MoN (space group Pnma, orthorhombic), vacancy-mediated migration of Be, on the Mo site, paired with a V_Mo, axes b < c < a; r2SCAN meta-GGA (remark: a structure wasn't relaxed in its final electronic state); Bader charge of Be (at the transition state) 1.69 e; magnetic moment of Be (at the transition state) 0 μB; relaxation volume (at the transition state) -6.2 Å³; shortest Be-N distance (at the transition state) 1.75 Å